Crystal & Symmetry & System & Method & Result & experiment \\
\hline
Li2 Mg1 S4 Si1 & Pmn2_1 & - & r2SCAN & calculated density 2.00 g/cm^3; energy relative to competing phases -4 meV atom⁻¹; cohesive energy 4.01 eV per atom & - \\
phosphorus trioxide & P2_1/m & - & r²SCAN+rVV10 & calculated density 2.46 g/cm^3; energy relative to competing phases 191 meV atom⁻¹; cohesive energy 4.75 eV per atom & density = 2.135 g/cm³ (294 K, dilatometry), cohesive energy = 4393.7 kJ/mol (enthalpy of atomisation at 298 K) \\
Al19 Ga2 La1 Na2 Ni1 O35 & P-1 & - & r2SCAN & calculated density 3.93 g/cm^3; cohesive energy 6.14 eV per atom & - \\
BiCoGeO5 & Pbam & - & r²SCAN+U & calculated density 7.81 g/cm^3; energy relative to competing phases 35 meV atom⁻¹ & - \\
F3 O3 Ta1 Ti1 & Pnma & - & r²SCAN+rVV10 & calculated density 4.83 g/cm^3; energy relative to competing phases -4 meV atom⁻¹; cohesive energy 6.49 eV per atom & - \\
Ga2 Ir3 O12 Pd1 & Cmmm & - & r2SCAN & calculated density 8.93 g/cm^3; energy relative to competing phases -4 meV atom⁻¹; cohesive energy 4.77 eV per atom; D(EF) 0.11 per eV per atom & - \\
B2 Br24 Cl6 F8 Ga1 Rb31 & Cmm2 & - & r²SCAN+rVV10 & calculated density 3.32 g/cm^3; energy relative to competing phases 22 meV atom⁻¹; cohesive energy 3.47 eV per atom & - \\
Al2 Be1 Co1 Ti2 & Cmcm & - & r2SCAN & calculated density 4.45 g/cm^3; energy relative to competing phases 72 meV atom⁻¹; cohesive energy 4.56 eV per atom; D(EF) 0.67 per eV per atom & - \\
BeRh2S4 & Fd-3m & - & r2SCAN & calculated density 5.03 g/cm^3; energy relative to competing phases 67 meV atom⁻¹; cohesive energy 4.51 eV per atom & - \\
Cu7 O12 Sn2 Tl2 & C2/m & - & r²SCAN+U+rVV10 & calculated density 6.59 g/cm^3 & - \\
As2 Be1 Si1 & Pmc2_1 & - & r²SCAN+rVV10 & calculated density 4.14 g/cm^3; energy relative to competing phases 16 meV atom⁻¹; cohesive energy 3.99 eV per atom & - \\
hafnium oxysulfide & P4/nmm & - & r²SCAN+rVV10 & calculated density 9.37 g/cm^3; energy relative to competing phases 33 meV atom⁻¹; cohesive energy 7.03 eV per atom & - \\
Mg2Sc2Zr6C3N7 & Pmmm & - & r2SCAN & calculated density 5.67 g/cm^3; energy relative to competing phases 20 meV atom⁻¹; cohesive energy 6.68 eV per atom; D(EF) 0.07 per eV per atom & - \\
Nb3V7O20 & Cm & - & r2SCAN & calculated density 5.05 g/cm^3; energy relative to competing phases 14 meV atom⁻¹; cohesive energy 6.37 eV per atom; D(EF) 0.17 per eV per atom & - \\
FeNi2 & P2/m & - & r2SCAN & calculated density 8.76 g/cm^3; energy relative to competing phases 49 meV atom⁻¹; cohesive energy 4.73 eV per atom; D(EF) 0.67 per eV per atom & FeNi2 (awaruite, Pm-3m): density = 8.1 g/cm³ (natural mineral, specific gravity, minor Co, S and SiO2) \\
Co1 Ga2 Ir1 & Fm-3m & no spin & r²SCAN+rVV10 & calculated density 12.75 g/cm^3; cohesive energy 4.97 eV per atom; D(EF) 0.532 per eV per atom & - \\
chromium aluminum carbide MAX phase & P6_3/mmc & - & r2SCAN & calculated density 5.27 g/cm^3; energy relative to competing phases -7 meV atom⁻¹; cohesive energy 4.68 eV per atom; D(EF) 0.43 per eV per atom & density = 5.24 g/cm³ (theoretical density from lattice parameters) \\
KNaMgSnSe4 & P-42c & - & r²SCAN+rVV10 & calculated density 4.17 g/cm^3; energy relative to competing phases 25 meV atom⁻¹; cohesive energy 3.38 eV per atom & - \\
Dy2CF2 & R-3m & - & r²SCAN+rVV10 & calculated density 8.05 g/cm^3; energy relative to competing phases 96 meV atom⁻¹ & - \\
Co1 Pt1 & I4_1/amd & - & r2SCAN & calculated density 15.78 g/cm^3; energy relative to competing phases 44 meV atom⁻¹; cohesive energy 5.30 eV per atom; D(EF) 0.70 per eV per atom & Co1 Pt1 (phase not stated): density = 15.7 g/cm³ (X-ray density) \\
Na2Ba4O5 & P-1 & - & r²SCAN+rVV10 & calculated density 5.31 g/cm^3; energy relative to competing phases 67 meV atom⁻¹; cohesive energy 4.68 eV per atom & - \\
Tl2LaSb4O12Cl & R-3 & - & r²SCAN+rVV10 & calculated density 6.41 g/cm^3; cohesive energy 4.60 eV per atom & - \\
calcite calcium carbonate & R-3c & - & r2SCAN & calculated density 2.72 g/cm^3; energy relative to competing phases -221 meV atom⁻¹; cohesive energy 6.06 eV per atom & density = 2.7 g/cm³ (calcite), cohesive energy = 2849.3 kJ/mol (298 K, standard enthalpy of atomisation) \\
L12 Cu3Au & Pm-3m & - & r2SCAN & calculated density 12.36 g/cm^3; energy relative to competing phases -10 meV atom⁻¹; cohesive energy 3.82 eV per atom; D(EF) 0.26 per eV per atom & - \\
Ga3 Mn1 Ru2 & P4/mmm & - & r2SCAN & calculated density 9.36 g/cm^3; energy relative to competing phases 61 meV atom⁻¹; cohesive energy 4.38 eV per atom; D(EF) 0.27 per eV per atom & - \\
Be1 F4 Hg1 & Cmcm & - & r2SCAN & calculated density 6.02 g/cm^3; energy relative to competing phases 36 meV atom⁻¹; cohesive energy 3.82 eV per atom & - \\
calcium carbide & P-3m1 & - & r²SCAN+rVV10 & calculated density 1.87 g/cm^3; energy relative to competing phases 195 meV atom⁻¹; cohesive energy 5.93 eV per atom; D(EF) 0.43 per eV per atom & CaC2 (I4/mmm): density = 2.222 g/cm³ (given as relative density) \\
Ir1 Sn1 V6 & Pm-3 & - & r2SCAN & calculated density 9.02 g/cm^3; energy relative to competing phases 68 meV atom⁻¹; cohesive energy 5.09 eV per atom; D(EF) 0.90 per eV per atom & - \\
Na1 Nb1 Te2 & P6_3/mmc & - & r²SCAN+rVV10 & calculated density 6.15 g/cm^3; energy relative to competing phases 4 meV atom⁻¹; cohesive energy 3.99 eV per atom & - \\
O17 Pb12 & P1 & - & r2SCAN & calculated density 8.87 g/cm^3; cohesive energy 3.94 eV per atom & - \\
Ba2 Fe1 Mo2 Ni1 O12 Sr2 & Pmmm & - & r2SCAN & calculated density 6.22 g/cm^3; energy relative to competing phases 25 meV atom⁻¹; cohesive energy 5.66 eV per atom; D(EF) 0.18 per eV per atom & - \\
Nb2 S1 & P4/nmm & - & PBEsol & calculated density 7.29 g/cm^3; energy relative to competing phases 68 meV atom⁻¹; D(EF) 0.67 per eV per atom & - \\